{"formula": "amorphous In-Ga-Zn oxide (In:Ga:Zn = 2:2:1)", "case": "Zn atom (bonded to 5 O; 3.58 Å from the defect) at interstitial H (charge -1; as a hydroxyl; nearest metals Zn at 2.5 Å, In at 2.6 Å, In at 2.6 Å, Zn at 2.9 Å and Ga at 3.0 Å)", "xc": "r2SCAN", "remark": "not checked against measurements; a learned potential made the glass; metals trap two of the electrons, and in HSE06 such forms are almost never as stable as charge +1; includes a lasting rearrangement of the glass; without the cell's charged background, about 0.2 eV higher per unit of positive charge; with the core hole its sign may differ", "initial-state contribution to the Zn 1s binding energy shift from the average over Zn atoms in the defect-free film [eV]": -0.37, "initial-state contribution to the Zn 1s binding energy shift, referenced to the same atom with no defect present [eV]": 0.04}
{"formula": "near-interface V_O, monoclinic HfO2(001) on amorphous SiO2", "case": "2.5 Å into the monoclinic HfO2 from interface 1, at a site bonded to 4 Hf", "xc": "TASK", "remark": "one site in one model; the same calculation in HSE06 missed its lab check", "effective correlation energy U for defect charge q = +1 [eV]": -0.16, "effective correlation energy U for defect charge q = 0 [eV]": 1.50, "effective correlation energy U for defect charge q = -1 [eV]": 0.40}
{"formula": "gas-phase reaction e + Zr(SH) → Zr⁺ + SH + 2e", "xc": "CCSD(T)//ωB97X-D3(BJ)", "remark": "not checked against measurements; a ground state's spin is unsure; an atom's spin-orbit lowering may be too small; the neutral has a lower form", "thermodynamic threshold (T = 0 K) [eV]": 9.94}
{"formula": "Si2N2O", "sg": "Cmc21, orthorhombic", "case": "O–vacancy complex (O_N–V_N), in its lowest form at each charge", "xc": "DD-r2SCAN", "remark": "the supercell may bias an open shell's anisotropy; not checked against measurements", "algebraically smallest eigenvalue of P_ij, the elastic dipole tensor, in the -1 charge state with E_F at the valence-band edge (positive if the crystal expands) [eV]": -9.4, "median eigenvalue of P_ij for q = -1 and E_F = E_v (positive = lattice expansion) [eV]": 2.0, "elastic dipole tensor, max. principal value (q = -1, E_F at VBM, > 0 for expansion) [eV]": 15.6}
{"formula": "Mo(110) with half a monolayer of O adsorbed at three-fold hollows in a (2×1) pattern", "case": "O atom (bonded to N, and to Mo of the surface) of intact adsorbed N2O, coverage 0.89 per nm²", "xc": "RPBE ΔSCF on r2SCAN+rVV10 geometries", "remark": "at best metastable, as a reacted form is lower", "E_B(O 1s) (E_F = 0, calibrated to one experimental line) [eV]": 530.90}
{"formula": "SiI4 adsorption on Ru/Si-terminated CsCl-type RuSi(110)", "xc": "rev-vdW-DF2", "remark": "this method missed its lab check; a pose with a barely broken bond is lower; some starts fell apart, so it may be short-lived", "adsorption energy (negative values indicate binding) [eV]": -1.34, "ΔE_form with HI, SiH4 and H2 gases as the energy reference [eV]": -4.01}
{"formula": "cleavage of the IrF3–O bond in gas-phase IrOF3", "xc": "r2SCAN-D4//ωB97X-D3(BJ)", "remark": "not checked against measurements", "bond dissociation energy (BDE) at 0 K [eV]": 4.43}
{"formula": "amorphous In-Ga-Zn oxide (In:Ga:Zn = 1:1:4)", "case": "Zn atom (bonded to 4 O; 3.37 Å from the defect) at an O vacancy (charge 0; the missing O was bonded to 1 Ga and 2 Zn; nearest metals Ga at 1.5 Å, Zn at 1.7 Å, Zn at 1.7 Å, Zn at 3.4 Å and Zn at 3.4 Å)", "xc": "r2SCAN", "remark": "not checked against measurements; a learned potential made the glass; with the core hole its sign may differ", "initial-state contribution to the Zn 1s binding energy shift from the average over Zn atoms in the defect-free film [eV]": 0.44, "initial-state contribution to the Zn 1s binding energy shift, referenced to the same atom with no defect present [eV]": -0.07}
{"formula": "N in place of one Si atom 0.7 Å below the Si/Ti-terminated TiSi(210) surface", "case": "axes b < c < a, N relaxes off the site", "xc": "RPBE on rescaled rev-vdW-DF2 geometries", "remark": "the same calculation in rev-vdW-DF2 missed its lab check on pure metals", "ΔE_sub (N from NH3(g) − 3/2 H2(g), Si to Si(s)) [eV]": 1.66, "impurity segregation energy, E(this site) − E(same site type 5.0 Å deep) [eV]": -0.16}
{"formula": "near-interface V_O at the 4H-SiC(11-20)/SiO2 interface", "case": "4.7 Å into the amorphous SiO2 from interface 2, at a site bonded to 2 Si", "xc": "HISS", "remark": "one site in one model; shallow levels aren't counted", "equilibrium defect charge at E_F − E_V = 0, referenced to the 4H-SiC valence band [e]": 2, "lowest-formation-energy charge state at the 4H-SiC conduction band minimum [e]": 0.00}
{"formula": "pair of neutral Co and Cd atoms in vacuum", "case": "lowest electronic state found, classical scattering by the repulsive part of the potential, by centre-of-mass energy", "xc": "scalar-relativistic PBE0", "remark": "not checked against measurements", "σ_m at 100 eV [Å²]": 4.31, "σ_m at 300 eV [Å²]": 2.65, "σ_m at 1000 eV [Å²]": 1.43, "σ_m at 3000 eV [Å²]": 0.773}
{"formula": "wurtzite AlN co-doped with Zn (4.17% of cation sites) and Ge (4.17% of cation sites)", "case": "stress-free, one quasi-random Al44Zn2Ge2N48 cell", "xc": "HSE06", "remark": "not checked against measurements", "a [Å]": 3.111, "unit-cell dimension along the c axis [Å]": 4.989}
{"formula": "Heusler AlHfNi2", "sg": "Fm-3m, cubic", "xc": "r2SCAN", "remark": "not checked against measurements", "product of bulk resistivity and electron mean free path, ρ₀λ, for constant mean free path [×10⁻¹⁶ Ω m²]": 9.46}
{"formula": "bare (111)-oriented rhodium surface", "case": "surface Rh atom (bonded to 9 Rh, and to Hf of the adsorbate; level with the adsorbate-free surface's top heavy atom) beside the adsorbed product of the step HfCl4 → HfCl3* + Cl*, coverage 1.01 per nm²", "xc": "r2SCAN on r2SCAN+rVV10 geometries", "remark": "the product may have lower forms", "ground-state Bader charge of Rh [e]": -0.39, "q_Bader(Rh) with the core hole (hole charge included) [e]": -0.45}
{"formula": "bare W(110) facet", "case": "reaction MoO2Cl2 → MoO2Cl* + Cl* (dissociative adsorption), 1.13 nm² cell", "xc": "rev-vdW-DF2//r2SCAN+rVV10", "remark": "not checked against measurements", "reaction energy relative to the separated reactants [eV]": -4.58, "energy change from the separated reactants to the product, at the best site located [eV]": -5.06}
{"formula": "reaction CoCp(CO)* → Co(CO)* + (Cp)* on Co/Si-terminated CoSi(100)", "xc": "r2SCAN+rVV10//rev-vdW-DF2", "remark": "the same calculation in rev-vdW-DF2 missed its lab check; the slab's lower magnetic state isn't used", "activation energy from the adsorbed reactant [eV]": 1.43}
{"formula": "4H-SiC(0001), with one H on each top Si atom, after adsorbing 12.2 H per nm²", "case": "reaction 1/2 H2(g) → H(surface), 0.98 nm² cell", "xc": "HSE06//r2SCAN+rVV10", "remark": "r2SCAN+rVV10 missed its lab check on metals; a rebuilt layer, which a real surface needn't reach; on the hexagonally stacked one of this polytype's two terraces", "ΔE_r averaged over coverage from 0 to this value [eV]": 0.19, "incremental reaction energy, averaged from 8.1 per nm² up to this coverage [eV]": 0.30}
{"formula": "pair of neutral C and Si atoms in vacuum", "case": "lowest electronic state found, head-on collision, by centre-of-mass energy", "xc": "scalar-relativistic LDA", "remark": "not checked against measurements", "minimum approach distance at an energy of 1 eV [Å]": 1.245, "minimum approach distance at an energy of 3 eV [Å]": 1.200, "minimum approach distance at an energy of 10 eV [Å]": 1.092, "minimum approach distance at an energy of 30 eV [Å]": 0.919, "minimum approach distance at an energy of 100 eV [Å]": 0.662, "minimum approach distance at an energy of 300 eV [Å]": 0.4626}
{"formula": "bare Ru(0001)", "case": "reaction Ru(PhEt)(Et-chd) → Ru(PhEt)* + Et-chd* (Ru(PhEt)(Et-chd) = (1-ethyl-1,4-cyclohexadiene)(ethylbenzene)ruthenium) at a full inhibitor layer of acetylacetone (enol) (bound by Hacac → C5H7O2* + ½ H2; 2.5 per nm²), less one molecule per cell,, 1.57 nm² cell, gas at 10 Pa", "xc": "transition-state theory on r2SCAN+rVV10", "remark": "not checked against measurements; a spectator ligand has slipped on or left its metal; from a constrained structure, not a true saddle; the inhibitors move aside, over an unknown barrier; with estimated vibrations", "log10 of the site-normalized net reaction rate in s⁻¹ at 150 °C, with competing channels neglected": -18.0, "log10 of the site-normalized net reaction rate in s⁻¹ at 250 °C, with competing channels neglected": -14.6, "log10 of the site-normalized net reaction rate in s⁻¹ at 350 °C, with competing channels neglected": -12.3}
{"formula": "Al-doped ferroelectric HfO2 (Pca21, 12.5% cation substitution, 3.12% of O sites vacant for charge compensation) with dopants filling adjacent (001) cation planes one after another", "case": "stress-free, Hf28Al4O62 cell", "xc": "LDA", "remark": "not checked against measurements; uncertain, as one strain is very soft", "polycrystalline bulk modulus in the Hill approximation [GPa]": 206, "arithmetic mean of the Voigt and Reuss shear moduli [GPa]": 90}
{"formula": "low-density amorphous structure of InGaZnO4 at 5.24 grams per cubic centimetre", "case": "O atom (bonded to 1 In and 3 Zn; 3.11 Å from the defect) at an O vacancy holding one H (charge -1; as H on metal; the missing O was bonded to 2 In and 2 Zn; nearest metals Zn at 2.1 Å, In at 2.2 Å, In at 2.3 Å, Zn at 2.3 Å and Ga at 3.4 Å)", "xc": "HSE06 on r2SCAN geometries", "remark": "such values missed their lab check; a learned potential made the glass; it may ionize in a larger cell; metals trap two of the electrons, and in HSE06 such forms are almost never as stable as charge +1", "¹⁷O quadrupolar coupling constant C_Q [MHz]": 2.27}
{"formula": "methylated amorphous SiO2 with 2.8 Si-CH3/nm² and 1.4 OH/nm² (model of SiOCH)", "case": "reaction OH* + BuNH2 → C4H10N* + H2O (BuNH2 = butylamine), 1.45 nm² cell", "xc": "ωB97M-V//r2SCAN+rVV10", "remark": "r2SCAN+rVV10 missed its lab check on barriers; one patch of a glass that a learned potential made; the slab may have a lower form", "E_a from the adsorbed state [eV]": 1.57, "apparent barrier (transition state vs. separated reactants) [eV]": 0.54}
{"formula": "monoclinic HfO2", "sg": "P21/c, monoclinic", "case": "substitutional P impurity at the Hf site, charge -1, P relaxed off the site", "xc": "r2SCAN", "closest P···O contact distance among O atoms adjacent to P or to its site before relaxation [Å]": 1.64, "longitudinal spring constant between phosphorus and its nearest oxygen atom among the neighbors of its relaxed and initial positions [eV/Å²]": 15.4, "interatomic distance from P to its 2nd nearest O among the neighbours of P and of its original site [Å]": 1.66, "k_stretch(P–O) for the 2nd nearest O neighbouring P or its starting site [eV/Å²]": 13.5, "phosphorus–oxygen separation (3rd closest O atom neighbouring P or its initial position) [Å]": 1.69, "P–O stretching force constant for the 3rd nearest O among the neighbors of P and of its initial site [eV/Å²]": 11.6}
{"formula": "Ir(111), with a quarter layer of O in fcc hollows (2×2)", "case": "etch step *Ir + *OH + HBr(g) → *Ir-Br + H2O(g) (HBr turning OH into H2O; once the site has reacted with 1 HBr), 1.02 nm² cell", "xc": "r2SCAN+rVV10", "remark": "not checked against measurements; no saddle was found; the barrier from the intact adsorbed state is unknown; the reference surface relaxed to a lower form", "barrier height measured from the initial state of the reaction path [eV]": 0.00, "max_(i<j) (E_j − E_i) along the reaction path, including desorption [eV]": 0.68}
{"formula": "bond cleavage in CH2NH2* to yield CH2* and NH2* on the Si-terminated HfSi(210) slab (bulk cell with b < c < a)", "xc": "harmonic transition-state theory on optB88-vdW//rev-vdW-DF2", "remark": "the same calculation in rev-vdW-DF2 missed its lab check on barriers", "log10 k_f(200 °C) in s⁻¹": 4.9, "log10 k_f(300 °C) in s⁻¹": 6.4, "log10 k_f(400 °C) in s⁻¹": 7.5, "log10 of the reverse reaction rate per site in s⁻¹ at unit coverages and 300 °C": -1.4}
{"formula": "Au_2 cluster on the clean AlN(10-10) surface", "case": "lowest form found, unreacted with the surface", "xc": "PBEsol", "remark": "the same calculation in r2SCAN+rVV10 missed its lab check", "per-atom dissociation energy of the supported cluster into isolated adatoms [eV]": 0.74, "detachment energy of one atom to an isolated adatom [eV]": 1.49, "E_form per atom (vs. bulk metal) [eV]": 0.69, "energy released per atom on forming the adsorbed cluster from free gas-phase atoms (positive if exothermic) [eV]": 3.04}
{"formula": "diamond cubic Si", "case": "Se–O complex (Se_Si–O_i), charge +2, atom: Si with 1 O at 1.60 Å, 2 Si at 2.32 Å and 1 Se at 2.48 Å, 1.6 Å from the defect", "xc": "r2SCAN ΔSCF", "remark": "such values missed their lab check; one k-point can split like atoms by about 0.3 eV; the frozen core may make Si's shifts 10 to 20% too large", "initial-state contribution to the Si 2p core-level shift relative to the perfect crystal [eV]": 1.81}
{"formula": "L12 Rh3Hf", "xc": "r2SCAN", "lattice constant a [Å]": 3.916, "experiment": "a = 3.911 Å (Cu3Au type)"}
{"formula": "ordered Hf0.5Zr0.5O2", "sg": "Pc, monoclinic", "case": "interstitial H atom, polar orthorhombic phase, Hf and Zr in alternate (001) planes, charge 0, spin 1/2, about C1 symmetry, nucleus: Zr with 7 O at 2.05 to 2.25 Å, 3.53 Å from the atom with the most spin", "xc": "HSE06", "remark": "this charge is never the stable one", "site spin magnetisation (Voronoi-cell integration) [electrons]": 0.017, "l = 0 projected spin population in the atom's PAW sphere [electrons]": 0.004, "d-orbital spin population in the atom's PAW sphere [electrons]": 0.013}
{"formula": "Al", "sg": "Fm-3m, cubic", "case": "(111) cleavage through a layer of substitutional Ge on Al sites, 3.63 Ge per nm² or 1 per 4 primitive cells of the plane, neutral cell, cut between atomic planes 2.30 Å apart, with Ge on the relaxed surface after cleaving", "xc": "r2SCAN", "work function φ (of the face with Ge) [eV]": 4.11}
{"formula": "diamond (C)", "case": "C–C complex (C_i–C_i), charge -1, spin 1/2, about C1 symmetry, nucleus: C with 4 C at 1.55 to 1.56 Å, 4.39 Å from the atom with the most spin", "xc": "HSE06", "smallest-magnitude principal component of the carbon-13 HFC tensor [MHz]": 27.0, "¹³C hyperfine principal value A_2 (intermediate in magnitude) [MHz]": 27.5, "¹³C hyperfine tensor eigenvalue with the largest absolute value [MHz]": 32.4, "core spin-polarisation contribution to the ¹³C Fermi contact term [MHz]": -1.14}
{"formula": "Cu2CaSi2", "sg": "I4/mmm, tetragonal", "xc": "r2SCAN + Boltzmann transport", "remark": "this method missed its lab check", "a-axis electron mean free path at 295 K, ρλ/ρ_ph [nm]": 14.8, "electron mean free path in the c direction at 295 K, as the ρλ product over the electron-phonon resistivity [nm]": 14.5, "λ_e along a (current-weighted, T = 295 K) [nm]": 15.4, "electron mean free path along [001], weighted by contribution to the current, at 295 K [nm]": 15.0}